Calculations on a (001) superlattice of anatase TiO2 and GeO2 (3 and 1 cation planes in turn, stress-free) with r²SCAN+rVV10 (remark: not checked against measurements) yield an energy relative to 0.75 anatase TiO2 + 0.25 rutile GeO2 of 109.9 meV per formula unit.